First-principles data

## Ti3SnH in #221
r2SCAN results
DOS(EF): 0.92 per eV per atom

## SrScPd2Al4 in #38
r2SCAN results
DOS(EF): 0.55 per eV per atom

## Mg2CoGa3 in Cmcm
r2SCAN results
DOS(EF): 0.35 per eV per atom

## PdAu5Ga4 in #12
r2SCAN results
DOS(EF): 0.35 per eV per atom

## Ti2Pt3Zn2 in #166
r2SCAN results
DOS(EF): 0.49 per eV per atom

## BaAgGa2 in #166
r2SCAN results
DOS(EF): 0.67 per eV per atom

## Sc5CCl8 in C2/m
r2SCAN results
DOS(EF): 0.31 per eV per atom

## Ti4Ir2In5 in P2/m
r2SCAN results
DOS(EF): 0.35 per eV per atom

## NbPd8 in I4/mmm
r2SCAN results
DOS(EF): 0.64 per eV per atom

## La7GaBi2N2 in I4/mmm
r2SCAN+rVV10 results
DOS(EF): 0.65 per eV per atom

## Sr6Ag2Al in #69
r2SCAN results
DOS(EF): 0.69 per eV per atom

## Sc3CoGa3 in #12
r2SCAN results
DOS(EF): 0.50 per eV per atom